| compound | symmetry | system | theory | remark | result |
|---|---|---|---|---|---|
| tantalum(III) nitride (TaN) | P-6m2 | (10-10) face, WC-type structure, 17.8 Å slab, relaxed in the 1×1 cell, cut between atomic planes 1.70 Å apart, with N outermost on one side and Ta on the other, on the side cut with N outermost, for the N atom 2.36 Å below the outermost atom | r2SCAN meta-GGA | - | outward displacement from the ideal bulk position 0.00 Å; lateral atomic relaxation from the bulk-truncated position 0.00 Å; Bader effective charge Q -1.63 e; d_min(N-Ta) 2.221 Å |
| zirconium(IV) carbide (ZrC) | Fm-3m | (100) face, Zr site 2.34 Å under the highest surface atom, optimized 1×1 slab, 16.5 Å thick, cut between layers with spacing d = 2.36 Å, Zr + C termination at both top and bottom | r2SCAN meta-GGA | - | outward displacement from the ideal bulk position -0.01 Å; lateral atomic relaxation from the bulk-truncated position 0.00 Å; Bader effective charge Q 1.98 e; d_min(Zr-C) 2.332 Å |
| CoSi2 | - | A step (close-packed, with a square microfacet) on the (111) surface, fluorite structure, unreconstructed, terrace ending in a whole Si-Co-Si layer, one layer high, from the vicinal (335) surface with terraces 11.9 Å wide, lowest-energy edge termination in PBEsol at midway chemical potentials, whose least coordinated atom is Si with 5 neighbours, with 1 more Si atom per period than the crystal and its terraces would have, mean over the Co atoms with 7 neighbours within 2.76 Å | DFT (PBEsol) | - | displacement Δz from the ideal bulk site along the outward normal of the vicinal surface 0.01 Å; average bond length change relative to bulk -0.8 %; ε_d − E_F (occupied states only) -2.24 eV |
| elemental ruthenium (Ru) | P63/mmc | loosely packed step along the [1-100] direction on the (0001) facet, unreconstructed monatomic steps, vicinal (11-26) surface, terrace width 4.0 Å, averaged over the two alternating steps and over Ru atoms with coordination number 8 (cutoff 3.15 Å) | DFT (PBEsol) | - | displacement Δz from the ideal bulk site along the outward normal of the vicinal surface -0.09 Å; average bond length change relative to bulk -2.1 %; ε_d − E_F (occupied states only) -2.74 eV |
| tungsten silicide (WSi2) | I4/mmm | (103) face, uppermost silicon atom of a C11b-type slab, 16.2 Å thick, cut across an interlayer gap of 2.00 Å, tungsten and silicon terminating both faces, geometry optimized in a (1×1) cell | r2SCAN meta-GGA | - | outward displacement from the ideal bulk position 0.06 Å; lateral atomic relaxation from the bulk-truncated position 0.03 Å; Bader effective charge Q -0.15 e; d_min(Si-W) 2.592 Å |
| copper (Cu) | Fm-3m | (111) face, slab thickness 16.5 Å, relaxed 1×1 surface cell, interlayer spacing at the cut 2.06 Å, Cu at a depth of 2.04 Å from the outermost atom | r2SCAN meta-GGA | - | outward displacement from the ideal bulk position -0.02 Å; lateral atomic relaxation from the bulk-truncated position 0.00 Å; Bader effective charge Q 0.02 e; minimum Cu-Cu distance 2.515 Å |
| aluminium arsenide (AlAs) | F-43m | (110) face, topmost As site, optimized 1×1 slab, 18.1 Å thick, cut between layers with spacing d = 2.01 Å, Al + As termination at both top and bottom | r2SCAN meta-GGA | - | outward displacement from the ideal bulk position 0.21 Å; lateral atomic relaxation from the bulk-truncated position 0.16 Å; Bader effective charge Q -1.84 e; d_min(As-Al) 2.415 Å |
| Ga2O3 | C2/m | (-111) surface, β-gallia-type structure, axes b < c < a, β = 104°, 16.1 Å slab, relaxed in the 1×1 cell, cut between atomic planes 0.30 Å apart, with O outermost on both sides, for the O atom 0.99 Å below the outermost atom | r2SCAN meta-GGA | - | outward displacement from the ideal bulk position -0.07 Å; lateral atomic relaxation from the bulk-truncated position 0.10 Å; Bader effective charge Q -1.27 e; d_min(O-Ga) 1.898 Å |
| ruthenium monoaluminide (RuAl) | Pm-3m | ledge along [011] on the (100) surface terminated by the Al layer, from the stepped (2 -1 1) surface with 4.2 Å wide terraces, stoichiometric unreconstructed steps one layer high, edge termination most favoured by PBEsol at the middle of the chemical potential range, with 6-coordinate Al as its most undercoordinated atom, evaluated for 10-coordinate Al (neighbours counted to 3.09 Å) | DFT (PBEsol) | - | displacement Δz from the ideal bulk site along the outward normal of the vicinal surface -0.02 Å; average bond length change relative to bulk 0.4 % |
| lead monotelluride (PbTe) | Fm-3m | (100) face, topmost Te site, optimized 1×1 slab, 16.3 Å thick, cut between layers with spacing d = 3.27 Å, Pb + Te termination at both top and bottom | r2SCAN meta-GGA | - | outward displacement from the ideal bulk position -0.02 Å; lateral atomic relaxation from the bulk-truncated position 0.00 Å; Bader effective charge Q -0.77 e; d_min(Te-Pb) 3.144 Å |
| Ta | Im-3m | step along [1-10] on the (110) surface, unreconstructed, one layer high, from the vicinal (5 5 -2) surface with terraces 8.2 Å wide, for the Ta atom with 11 neighbours within 3.41 Å | DFT (PBEsol) | - | displacement Δz from the ideal bulk site along the outward normal of the vicinal surface -0.01 Å; average bond length change relative to bulk -0.7 %; ε_d − E_F (occupied states only) -1.58 eV |
| hafnium(IV) oxide (HfO2) | P21/c | (010) face, baddeleyite structure, axes a < b < c, β = 100°, 15.5 Å slab, relaxed in the 1×1 cell, cut between atomic planes 0.08 Å apart, with O outermost on both sides, for the O atom 1.87 Å below the outermost atom | r2SCAN meta-GGA | may depend on the slab's thickness; the slab may have begun to change phase, so it may depend on the thickness | outward displacement from the ideal bulk position 0.35 Å; lateral atomic relaxation from the bulk-truncated position 0.27 Å; Bader effective charge Q -1.37 e; d_min(O-Hf) 2.122 Å |
| Ir | Fm-3m | (310) surface, 15.8 Å slab, relaxed in the 1×1 cell, cut between atomic planes 0.61 Å apart, for the outermost Ir atom | r2SCAN meta-GGA | - | outward displacement from the ideal bulk position -0.18 Å; lateral atomic relaxation from the bulk-truncated position 0.02 Å; Bader effective charge Q -0.07 e; minimum Ir-Ir distance 2.581 Å |
| elemental silicon (Si) | Fd-3m | (311) face, slab thickness 18.0 Å, relaxed 1×1 surface cell, interlayer spacing at the cut 0.41 Å, Si at a depth of 0.31 Å from the outermost atom | r2SCAN meta-GGA | - | outward displacement from the ideal bulk position 0.14 Å; lateral atomic relaxation from the bulk-truncated position 0.09 Å; Bader effective charge Q -0.01 e; minimum Si-Si distance 2.359 Å |
| titanium(III) nitride (TiN) | Fm-3m | type-B close-packed step edge with a triangular microfacet on the N-terminated (111) face, stepped (332) surface, 13.8 Å terraces separated by unreconstructed monolayer-high steps, edge termination favored by PBEsol at the middle of the chemical potential range, least coordinated site N with 3 neighbors, 0.67 N atoms per period short of the bulk-plus-terrace count, mean value for N atoms having 3 neighbors in a 2.53 Å radius | DFT (PBEsol) | - | displacement Δz from the ideal bulk site along the outward normal of the vicinal surface -0.17 Å; average bond length change relative to bulk -9.4 % |
| rhodium aluminide (RhAl) | Pm-3m | (110) face, topmost Al site, optimized 1×1 slab, 16.8 Å thick, cut between layers with spacing d = 2.10 Å, Rh + Al termination at both top and bottom | r2SCAN meta-GGA | - | outward displacement from the ideal bulk position 0.06 Å; lateral atomic relaxation from the bulk-truncated position 0.00 Å; Bader effective charge Q 1.62 e; d_min(Al-Rh) 2.583 Å |
| elemental rhodium (Rh) | Fm-3m | close-packed B-type step (triangular microfacet) on the (111) surface, vicinal (775), 14.6 Å terraces, step height 1 ML, no reconstruction, Rh site with CN = 7 for r_cut = 3.20 Å | DFT (PBEsol) | - | displacement Δz from the ideal bulk site along the outward normal of the vicinal surface -0.10 Å; average bond length change relative to bulk -1.9 %; ε_d − E_F (occupied states only) -2.34 eV |
| cobalt monoaluminide (CoAl) | Pm-3m | (111) face, slab thickness 16.3 Å, surface cell 1×1, ions relaxed, plane spacing d = 0.81 Å at the cut, as-cut terminations Al and Co, Co side, Al atom at depth 0.67 Å (outermost atom at 0) | r2SCAN meta-GGA | r2SCAN probably overstates the clean faces' magnetism | outward displacement from the ideal bulk position 0.03 Å; lateral atomic relaxation from the bulk-truncated position 0.00 Å; Bader effective charge Q 1.69 e; d_min(Al-Co) 2.399 Å; site-resolved magnetic moment 0.06 μB |
| wolfram (W) | Im-3m | step edge parallel to [001] between (110) terraces, vicinal (210), 6.7 Å terraces, step height 1 ML, no reconstruction, W site with CN = 11 for r_cut = 3.28 Å | DFT (PBEsol) | - | displacement Δz from the ideal bulk site along the outward normal of the vicinal surface 0.00 Å; average bond length change relative to bulk -0.2 %; ε_d − E_F (occupied states only) -2.38 eV |
| NiSi2 | - | B step (close-packed, with a triangular microfacet) on the (111) surface, fluorite structure, unreconstructed, terrace ending in a whole Si-Ni-Si layer, one layer high, from the vicinal (553) surface with terraces 14.3 Å wide, lowest-energy edge termination in PBEsol at midway chemical potentials, whose least coordinated atom is Ni with 6 neighbours, stoichiometric, mean over the Si atoms with 7 neighbours within 2.80 Å | DFT (PBEsol) | - | displacement Δz from the ideal bulk site along the outward normal of the vicinal surface -0.02 Å; average bond length change relative to bulk -0.9 % |
| TiAl | P4/mmm | (001) surface, L10 structure, 16.2 Å slab, relaxed in the 1×1 cell, cut between atomic planes 2.03 Å apart, with Ti outermost on one side and Al on the other, on the side cut with Al outermost, for the Ti atom 1.88 Å below the outermost atom | r2SCAN meta-GGA | r2SCAN probably overstates the clean faces' magnetism | outward displacement from the ideal bulk position 0.04 Å; lateral atomic relaxation from the bulk-truncated position 0.00 Å; Bader effective charge Q 0.72 e; d_min(Ti-Al) 2.737 Å; site-resolved magnetic moment 0.00 μB |
| nickel monoaluminide (NiAl) | Pm-3m | ledge along [011] on the (100) surface terminated by the Al layer, unreconstructed, one layer high, from the vicinal (3 -1 1) surface with terraces 6.1 Å wide, second lowest-energy edge termination in PBEsol at midway chemical potentials, whose least coordinated atom is Al with 6 neighbours, stoichiometric, for the Al atom with 13 neighbours within 2.98 Å | DFT (PBEsol) | - | displacement Δz from the ideal bulk site along the outward normal of the vicinal surface -0.03 Å; average bond length change relative to bulk -0.4 % |
| elemental lead (Pb) | Fm-3m | type A step (close-packed edge, {100}-type riser) between (111) terraces, vicinal (223), 14.1 Å terraces, step height 1 ML, no reconstruction, Pb site with CN = 10 for r_cut = 4.18 Å | DFT (PBEsol) | - | displacement Δz from the ideal bulk site along the outward normal of the vicinal surface 0.05 Å; average bond length change relative to bulk -0.4 % |
| aluminium (Al) | Fm-3m | loosely packed step along the [11-2] direction on the (111) facet, vicinal (465), 14.2 Å terraces, step height 1 ML, no reconstruction, Al site with CN = 10 for r_cut = 3.41 Å | DFT (PBEsol) | - | displacement Δz from the ideal bulk site along the outward normal of the vicinal surface 0.19 Å; average bond length change relative to bulk 1.2 % |
| Mo | Im-3m | step along [0-11] (that of faces tilted towards (100)) on the (211) surface, unreconstructed, one layer high, from the vicinal (12 5 5) surface with terraces 15.3 Å wide, for the Mo atom with 13 neighbours within 3.25 Å | DFT (PBEsol) | - | displacement Δz from the ideal bulk site along the outward normal of the vicinal surface 0.05 Å; average bond length change relative to bulk -0.5 %; ε_d − E_F (occupied states only) -2.85 eV |
| moly disilicide (MoSi2) | I4/mmm | (111) face, Si atom 1.23 Å below the outermost atom of a relaxed 16.3 Å thick C11b slab, (1×1) surface unit cell, cleaved between layers 0.37 Å apart, silicon-terminated top and bottom | r2SCAN meta-GGA | - | outward displacement from the ideal bulk position -0.06 Å; lateral atomic relaxation from the bulk-truncated position 0.03 Å; Bader effective charge Q -0.10 e; minimum Si-Si distance 2.566 Å |
| molybdenum monophosphide (MoP) | P-6m2 | (0001) face, WC-type structure, 15.9 Å slab, relaxed in the 1×1 cell, cut between atomic planes 1.59 Å apart, with P outermost on one side and Mo on the other, on the side cut with Mo outermost, for the P atom 1.39 Å below the outermost atom | r2SCAN meta-GGA | - | outward displacement from the ideal bulk position 0.09 Å; lateral atomic relaxation from the bulk-truncated position 0.00 Å; Bader effective charge Q -0.79 e; d_min(P-Mo) 2.33 Å |
| scandium trialuminide (Al3Sc) | - | type A step (close-packed edge, {100}-type riser) between (111) terraces, L12 structure, unreconstructed, one layer high, from the vicinal (223) surface with terraces 11.6 Å wide, lowest-energy edge termination in PBEsol at midway chemical potentials, whose least coordinated atom is Sc with 7 neighbours, with 0.33 more Sc atoms per period than the crystal and its terraces would have, for the Sc atom with 10 neighbours within 3.46 Å | DFT (PBEsol) | - | displacement Δz from the ideal bulk site along the outward normal of the vicinal surface 0.08 Å; average bond length change relative to bulk 0.7 %; ε_d − E_F (occupied states only) -1.46 eV |
| MgAl2O4 | Fd-3m | (100) surface, spinel structure, 16.2 Å slab, relaxed in the 1×1 cell, a corrugated cut whose sides interlock by 0.22 Å, with O outermost on both sides, for the outermost O atom | r2SCAN meta-GGA | the slab may have begun to change phase, so it may depend on the thickness | outward displacement from the ideal bulk position 0.19 Å; lateral atomic relaxation from the bulk-truncated position 0.27 Å; Bader effective charge Q -1.63 e; d_min(O-Al) 1.681 Å |
| magnesium difluoride (MgF2) | P42/mnm | (100) face, rutile-type, F atom 2.41 Å beneath the top atom of a 18.4 Å slab with two fluorine-terminated surfaces, cut across a 0.49 Å interlayer gap, geometry optimized in the 1×1 cell | r2SCAN meta-GGA | - | outward displacement from the ideal bulk position -0.04 Å; lateral atomic relaxation from the bulk-truncated position 0.04 Å; Bader effective charge Q -0.86 e; d_min(F-Mg) 1.943 Å |
| elemental bismuth (Bi) | R-3m | (01-12) face, A7 structure, 16.6 Å slab, relaxed in the 1×1 cell, cut between atomic planes 3.07 Å apart, for the outermost Bi atom | r2SCAN meta-GGA | may depend on the slab's thickness | outward displacement from the ideal bulk position -0.31 Å; lateral atomic relaxation from the bulk-truncated position 0.62 Å; Bader effective charge Q -0.01 e; minimum Bi-Bi distance 3.03 Å |
| magnesium monoxide (MgO) | Fm-3m | (211) face, O site 1.06 Å under the highest surface atom, optimized 1×1 slab, 15.4 Å thick, cut between layers with spacing d = 0.86 Å, Mg + O termination at both top and bottom | r2SCAN meta-GGA | - | outward displacement from the ideal bulk position 0.15 Å; lateral atomic relaxation from the bulk-truncated position 0.10 Å; Bader effective charge Q -1.65 e; d_min(O-Mg) 1.907 Å |